DFT results

WC predicts that a (10-10) film of Ti2Sn (about 8 Å thick, with Si for the outermost Sn) has a work function Φ of 4.00 eV.
WC predicts that the (11-20) Y2TeS surface [R3m] (9.9 Å thick film) has a work function Φ of 3.24 eV.
LDA predicts that a two-dimensional structure of V3S2 has a work function Φ of 4.57 eV.
HISS predicts that the (110) Ir2ZnGa surface [P4/mmm] (6.4 Å thick film) has a work function Φ of 4.93 eV.
HSE06 predicts that the (110) Y4AgAl3 surface [P4/mmm] (7.5 Å thick film) has a work function Φ of 3.59 eV.
optB88-vdW predicts that the (110) FeRhAl2 surface [P4/mmm] (8.2 Å thick film) has a work function Φ of 4.51 eV.
HSE12s predicts that the (100) surface of LaPdGe2Si [I4mm] (11.1 Å film) has a work function Φ of 3.91 eV.
HSE06 predicts that As substituting for Te (As_Te) (next to 1 In and 2 Sb) in a sheet of BiInSb2Te6 (1 out of 12) (remark: doubtful) has a work function Φ of 5.35 eV.
HISS predicts that the (010) LaY5As6 surface [C2/m] (6.2 Å thick film) has a work function Φ of 3.92 eV.
r2SCAN gives a thin film exposing the (110) face of Nb4W3Mo4 (roughly 9 angstroms thick, using the ordered phase's crystallographic axes, outermost tungsten atoms replaced by tantalum) a work function Φ of 4.24 eV.
r2SCAN predicts that a (110) film of CaY2Ru (about 10 Å thick (on the ordered crystal's own axes), with Ba for the outermost Ca) has a work function Φ of 2.53 eV.
revTPSS gives Cd substituting for In (Cd_In) in a sheet of In2Si2P3Br3 (25% Cd substitution) (remark: doubtful) a work function Φ of 5.80 eV.
r2SCAN gives the (100) Ta4VGe3 surface [I4/mcm] (10.0 Å thick film) a work function Φ of 4.46 eV.
PBEsol predicts that the (010) Ba2SrTaO6 surface [C2/m] (6.0 Å thick film) has a work function Φ of 4.60 eV.
HSE06 gives the (110) AuZn4Ga surface [P4/mmm] (9.7 Å thick film) a work function Φ of 4.29 eV.
r2SCAN gives the (100) VPt2Pd6 surface [Fmmm] (5.8 Å thick film) a work function Φ of 4.87 eV.
r2SCAN+D3(BJ)-ATM gives the (110) surface of Mg4GaSn5 [P4/mmm] (4.7 Å film) a work function Φ of 4.20 eV.
r2SCAN predicts that the (100) TaW surface [P-1] (10.5 Å thick film) has a work function Φ of 3.93 eV.
r2SCAN+SOC gives the (10-10) Mg3Y3Pd2Au surface [P-62m] (12.9 Å thick film) a work function Φ of 3.22 eV.
PBEsol predicts that the (001) Co2Ag2Cu surface [C2/m] (5.5 Å thick film) has a work function Φ of 4.55 eV.
HISS predicts that a thin film exposing the (10-10) face of HfNbCSn (~8 Å thick, outermost Sn replaced by Pb) has a work function Φ of 3.76 eV.
HSE06 gives the (101) Zr4PtAg surface [P4/mmm] (9.5 Å thick film) a work function Φ of 3.12 eV.
r2SCAN gives the (010) Ba3Zn4Ge2 surface [C2/m] (6.6 Å thick film) a work function Φ of 2.94 eV.
HSE06 predicts that the (001) SrIr4Ga2Ge4 surface [I-42m] (13.4 Å thick film) has a work function Φ of 4.73 eV.